A neutral Zn vacancy (site 2 of 2) in BeCd3Zn2Te6 [P1] (24-atom cell, from the pure elements) was studied in r²SCAN (remark: doubtful: it includes the strain energy of another functional's geometry), where its formation energy E_f equals 2.44 eV.

Neutral interstitial P in In₅AlP₃As₃ [No. 1] (24 atoms per supercell, pure elements as reference) was studied in HSE (remark: doubtful: it includes the strain energy of another functional's geometry), where its formation energy E_f equals 2.58 eV.

Within HSEsol, ZrTi₂TaN₄ [No. 10] is found to have an average DOS within approximately ±0.4 eV of the Fermi level of 0.312 states/eV per atom.

TiCu₃(100) surface [No. 59] (4.3 Å thin film) was studied in WC, where its work function equals 4.23 eV.